DFT results

With r²SCAN-D4/SMD//B3LYP-D4, we obtain for the aqueous reaction of HF2⁻ and NH4⁺ with SiF3-NHSiH3 (a model cluster for Si3N4) that breaks the Si–N bond (reactants plus 3 explicit H2O, preformed etchant complex conc. 1 M, associative mechanism) (remark: this method missed its lab check; the vibrations don't confirm a saddle) a Gibbs energy of activation Δ‡G for TS1 measured from the isolated reactants (formation of the Si-F bond, 25 °C) of 27.4 kJ mol⁻¹.
With r²SCAN-D4/SMD//B3LYP-D4, we obtain for the aqueous oxidation of the Si-Si bond of SiHF-Si on an edge of a ten-atom cage cut from silicon and capped with H, as on a (100) face (a cluster model of silicon) by peracetic acid (explicit solvation by 3 extra waters, 1 molar etchant, oxidation in more than one elementary step) (remark: this method missed its lab check; in ωB97M-V/SMD it lies below a neighboring minimum, so is no barrier from that side) a Gibbs energy of activation for TS1 measured from the separated reactants (Si-O formation and H transfer, 25 °C) of 26.8 kJ mol⁻¹.